We ran r²SCAN on a Cl_Se-V_Se pair in 2H-WSe2 (2H polytype, at the measured lattice, charge -1, Cs symmetry, atom: the defect's Cl, with 3 W as neighbours) and found that its largest eigenvalue of the on-site force-constant matrix (all other atoms held fixed) is 10.2 eV/Å², its second-largest eigenvalue of the single-atom Hessian (all other atoms frozen) is 9.75 eV/Å² and its self-force constant along the softest principal axis with the rest of the lattice frozen is 9.52 eV/Å².

When an As_Ga-B_Ga pair in zinc-blende GaAs (space group F-43m, No. 216) (charge 0, Cs symmetry, atom: the defect's B, with 4 As as neighbours) is calculated with r²SCAN, the largest eigenvalue of the on-site force-constant matrix (all other atoms held fixed) is 10.3 eV/Å², the second-largest eigenvalue of the single-atom Hessian (all other atoms frozen) is 9.47 eV/Å² and the self-force constant along the softest principal axis with the rest of the lattice frozen is 8.72 eV/Å².

When a N_O-N_O pair in rhombohedral LaAlO3 (space group R-3c, No. 167) (charge +4, C1 symmetry, atom: the other of the defect's two N, with 1 N and 2 La as neighbours) is calculated with r²SCAN (remark: the structure may be metastable in r2SCAN), the largest eigenvalue of the on-site force-constant matrix (all other atoms held fixed) is 134.2 eV/Å², the second-largest eigenvalue of the single-atom Hessian (all other atoms frozen) is 6.43 eV/Å² and the self-force constant along the softest principal axis with the rest of the lattice frozen is 4.50 eV/Å².

When O on C's site next to O on C's site in C (space group Fd-3m) (charge +1, Cs symmetry, atom: the defect's O with the longer distance to its nearest C, with 3 C as neighbours) is calculated with r²SCAN, the largest eigenvalue of the on-site force-constant matrix (all other atoms held fixed) is 30.6 eV/Å², the second-largest eigenvalue of the single-atom Hessian (all other atoms frozen) is 30.0 eV/Å² and the self-force constant along the softest principal axis with the rest of the lattice frozen is 23.8 eV/Å².

We ran r²SCAN on a N_O-H_i pair in argutite (GeO2) (charge 0, Cs symmetry, atom: the defect's N, with 1 H and 3 Ge as neighbours) and found that its largest eigenvalue of the on-site force-constant matrix (all other atoms held fixed) is 49.4 eV/Å², its second-largest eigenvalue of the single-atom Hessian (all other atoms frozen) is 32.8 eV/Å² and its self-force constant along the softest principal axis with the rest of the lattice frozen is 24.9 eV/Å².

When a B_Mg-N_O pair in magnesium oxide (MgO) (space group Fm-3m, No. 225) (charge 0, Cs symmetry, atom: the defect's N, with 1 B, 5 Mg and 2 O as neighbours) is calculated with r²SCAN, the largest eigenvalue of the on-site force-constant matrix (all other atoms held fixed) is 40.0 eV/Å², the second-largest eigenvalue of the single-atom Hessian (all other atoms frozen) is 17.9 eV/Å² and the self-force constant along the softest principal axis with the rest of the lattice frozen is 14.1 eV/Å².

When a Mg_Ga-N_O pair in beta-Ga2O3 (charge +3, at a 6-fold site of Ga and a 3-fold site of O, C1 symmetry, atom: the defect's N, with 2 O and 1 Ga as neighbours) is calculated with r²SCAN, the largest eigenvalue of the on-site force-constant matrix (all other atoms held fixed) is 40.5 eV/Å², the second-largest eigenvalue of the single-atom Hessian (all other atoms frozen) is 32.2 eV/Å² and the self-force constant along the softest principal axis with the rest of the lattice frozen is 7.29 eV/Å².

When a Cd_Ga-Be_i pair in α-GaN (charge +1, C1 but nearly Cs symmetry, atom: the defect's Be, with 3 N and 5 Ga as neighbours) is calculated with r²SCAN, the largest eigenvalue of the on-site force-constant matrix (all other atoms held fixed) is 23.5 eV/Å², the second-largest eigenvalue of the single-atom Hessian (all other atoms frozen) is 16.6 eV/Å² and the self-force constant along the softest principal axis with the rest of the lattice frozen is 8.47 eV/Å².

When a V_Sc-H_i pair in cubic Sc2O3 (charge -2, C1 symmetry, atom: the defect's H, with 1 O as neighbours) is calculated with r²SCAN, the largest eigenvalue of the on-site force-constant matrix (all other atoms held fixed) is 40.4 eV/Å², the second-largest eigenvalue of the single-atom Hessian (all other atoms frozen) is 3.02 eV/Å², the self-force constant along the softest principal axis with the rest of the lattice frozen is 1.75 eV/Å² and the ΔZPE (H − D, harmonic approximation) is 86 meV.

When a Ti_Hf-O_i pair in monoclinic HfO2 (space group P21/c, No. 14) (charge +1, C1 symmetry, atom: the defect's O, with 1 O and 3 Hf as neighbours) is calculated with r²SCAN, the largest eigenvalue of the on-site force-constant matrix (all other atoms held fixed) is 26.9 eV/Å², the second-largest eigenvalue of the single-atom Hessian (all other atoms frozen) is 15.2 eV/Å² and the self-force constant along the softest principal axis with the rest of the lattice frozen is 5.17 eV/Å².

We ran r²SCAN on O on F's site next to interstitial F in CaF2 (space group Fm-3m) (charge 0, C3v symmetry, atom: the defect's F, with 1 O, 7 F and 3 Ca as neighbours) (remark: the ground state's spin is unsure; the defect has a further local mode, which wasn't calculated) and found that its largest eigenvalue of the on-site force-constant matrix (all other atoms held fixed) is 25.9 eV/Å², its second-largest eigenvalue of the single-atom Hessian (all other atoms frozen) is 6.03 eV/Å² and its self-force constant along the softest principal axis with the rest of the lattice frozen is 5.99 eV/Å².

When a Hf_Al-N_i pair in 2H-AlN (charge +1, C1 but nearly Cs symmetry, atom: the defect's N, with 1 N, 2 Al and 1 Hf as neighbours) is calculated with r²SCAN (remark: the structure changed as it relaxed), the largest eigenvalue of the on-site force-constant matrix (all other atoms held fixed) is 49.8 eV/Å², the second-largest eigenvalue of the single-atom Hessian (all other atoms frozen) is 16.9 eV/Å² and the self-force constant along the softest principal axis with the rest of the lattice frozen is 9.86 eV/Å².

We ran r²SCAN on Ag on Cd's site next to P on Te's site in zinc-blende CdTe (space group F-43m) (charge -1, C3v symmetry, atom: the defect's P, with 1 Ag and 3 Cd as neighbours) (remark: a nearby empty level may soften the modes too much) and found that its largest eigenvalue of the on-site force-constant matrix (all other atoms held fixed) is 8.06 eV/Å², its second-largest eigenvalue of the single-atom Hessian (all other atoms frozen) is 7.62 eV/Å² and its self-force constant along the softest principal axis with the rest of the lattice frozen is 5.48 eV/Å².

When Ge on Y's site next to interstitial O in cubic Y2O3 (space group Ia-3) (charge +1, C1 symmetry, atom: the defect's O, with 1 O, 1 Ge and 2 Y as neighbours) is calculated with r²SCAN, the largest eigenvalue of the on-site force-constant matrix (all other atoms held fixed) is 25.6 eV/Å², the second-largest eigenvalue of the single-atom Hessian (all other atoms frozen) is 13.2 eV/Å² and the self-force constant along the softest principal axis with the rest of the lattice frozen is 3.33 eV/Å².